Computed values

Compound & Symmetry & Case & Method & Result \\
\hline
Ba$_2$ZnN$_2$ & I4/mmm & -3% (100) biaxial strain, out-of-plane dimension fixed & GGA-PBEsol & mean nearest-neighbor separation 2.088 angstrom; smallest first-neighbour distance of barium 2.520 angstrom; longest center-to-vertex distance in the Ba coordination polyhedron 2.874 angstrom \\
Sc$_2$GaAlO$_6$ & R3 & sheared by +0.75% between the [0001] and [1-100] axes & GGA-PBEsol & mean nearest-neighbor separation 1.944 angstrom; smallest first-neighbour distance of gallium 1.947 angstrom; longest center-to-vertex distance in the Ga coordination polyhedron 2.092 angstrom \\
Hf$_2$Se$_3$Te & - & 2D sheet, strained +2.4% along both in-plane axes & GGA-PBEsol & mean nearest-neighbor separation 2.699 angstrom; thickness between the outermost atoms 3.325 angstrom; smallest first-neighbour distance of selenium 2.652 angstrom; longest center-to-vertex distance in the Se coordination polyhedron 2.681 angstrom \\
MoTiCr2N4 & P2/m & on the lattice of HfTiCr2N4 & GGA-PBEsol & mean nearest-neighbor separation 2.088 angstrom; mean Mo-site bond distance (CN = 6) 2.161 angstrom \\